r2SCAN, quasi-harmonic to first order run on NiCd (Fd-3m) finished: mean linear thermal expansion coefficient at room temperature from r2SCAN = 15.7 ppm/K, mean αL (r²SCAN, 300–1000 K) = 16.0 ppm/K, mode-averaged Grüneisen parameter at room temperature calculated with the r²SCAN functional = 1.85, thermal pressure coefficient αK_T at room temperature calculated with r²SCAN = 4.90 MPa/K